DFT results

PtSnS2Te2 in #10, (001) biaxial strain, ε = -0.75% / TPSS / density of states within about 0.2 eV of the Fermi energy 0.232 states/eV per atom
AlB2-type TaB2, pressurized to 4 GPa / SCAN / density of states within about 0.2 eV of the Fermi energy 0.317 states/eV per atom / mean Fermi velocity ⟨v_F⟩ 9.347 10⁵ m/s
In2NSb in P-4m2 / SCAN (remark: doubtful) / density of states within about 0.2 eV of the Fermi energy 0.388 states/eV per atom / mean Fermi velocity ⟨v_F⟩ 5.405 10⁵ m/s
WZrTe8 in #89 / r2SCAN+rVV10 / density of states within about 0.2 eV of the Fermi energy 0.259 states/eV per atom
VTe2, two-dimensional structure / DFT-r2SCAN (remark: doubtful) / density of states within about 0.2 eV of the Fermi energy 0.544 states/eV per atom / maximum spin magnetic moment on a single atom 1.475 μ_B
SnMnSe3 in #146, ferromagnetic (0001) planes stacked antiferromagnetically / DFT-r2SCAN / density of states within about 0.2 eV of the Fermi energy 0.470 states/eV per atom / electron spin polarization in an energy window around E_F -48.20 % / maximum spin magnetic moment on a single atom 4.283 μ_B
Cu4AgCo in #166 / WC / density of states within about 0.2 eV of the Fermi energy 0.925 states/eV per atom / electron spin polarization in an energy window around E_F -62.82 % / maximum spin magnetic moment on a single atom 1.461 μ_B
WHfN2 in #187, uniaxially strained by -1.5% along [1-100] / DFT-r2SCAN / density of states within about 0.2 eV of the Fermi energy 0.319 states/eV per atom / strain energy per atom 2.056 meV/atom / uniaxial stress (tension positive) -3.909 GPa
Mn4WVCr2 in #166, (0001) biaxial strain, ε = +0.75% / LDA+SOC / density of states within about 0.2 eV of the Fermi energy 1.388 states/eV per atom
TaSi3C2Ge2 in P3m1 / GFN1-xTB (tight binding) / density of states within about 0.2 eV of the Fermi energy 0.501 states/eV per atom
RuRhAl2 in P4/mmm / DFT-PBE / density of states within about 0.2 eV of the Fermi energy 0.434 states/eV per atom / mean Fermi velocity ⟨v_F⟩ 5.190 10⁵ m/s
CuIrTi2 in #123, in the Ti2CoCu lattice / optB86b-vdW / density of states within about 0.2 eV of the Fermi energy 0.850 states/eV per atom / mean Fermi velocity ⟨v_F⟩ 2.256 10⁵ m/s
Ru5Ni in P-6m2, on the lattice of Ru5Rh / DFT (LDA) / density of states within about 0.2 eV of the Fermi energy 0.983 states/eV per atom
monoclinic CoGe in C2/m / DFT-PBE / density of states within about 0.2 eV of the Fermi energy 0.547 states/eV per atom
ZnNiPBr in #160 / rev-vdW-DF2 / density of states within about 0.2 eV of the Fermi energy 0.595 states/eV per atom / mean Fermi velocity ⟨v_F⟩ 3.783 10⁵ m/s
MoVS4 in #187 / r2SCAN+rVV10 / density of states within about 0.2 eV of the Fermi energy 0.134 states/eV per atom / electron spin polarization in an energy window around E_F -53.35 % / maximum spin magnetic moment on a single atom 0.965 μ_B
InLuSr2 in #225 / DFT-PBE / density of states within about 0.2 eV of the Fermi energy 0.556 states/eV per atom / mean Fermi velocity ⟨v_F⟩ 3.751 10⁵ m/s
NiPtW2 in #47, (001) biaxial strain, ε = +1% / DFT-PBEsol / density of states within about 0.2 eV of the Fermi energy 0.794 states/eV per atom / mean Fermi velocity ⟨v_F⟩ 3.578 10⁵ m/s / strain energy per atom 5.439 meV/atom / mean in-plane stress (negative in compression) 6.094 GPa
ReSnS3Se in #156, uniaxially strained by +2.4% along [0001] / PBE+D3(BJ) / density of states within about 0.2 eV of the Fermi energy 0.508 states/eV per atom / strain energy per atom 1.246 meV/atom / uniaxial stress (tension positive) 0.940 GPa
Al2ZnCGe in #156 / DFT (LDA) / density of states within about 0.2 eV of the Fermi energy 0.425 states/eV per atom
MoTiS2Te2 in #187, (0001) biaxial strain, ε = -0.75% / r2SCAN+rVV10 / density of states within about 0.2 eV of the Fermi energy 0.629 states/eV per atom / electron spin polarization in an energy window around E_F 37.06 % / maximum spin magnetic moment on a single atom 0.215 μ_B
Pt3PdGeSi3 in Pm, at 5 GPa / DFT-PBEsol / density of states within about 0.2 eV of the Fermi energy 0.242 states/eV per atom
HfCo2 in Fd-3m, at 12 GPa / DFT (LDA) / density of states within about 0.2 eV of the Fermi energy 1.174 states/eV per atom
β-ZnNi in #221 / LDA+SOC / density of states within about 0.2 eV of the Fermi energy 0.570 states/eV per atom / mean Fermi velocity ⟨v_F⟩ 4.605 10⁵ m/s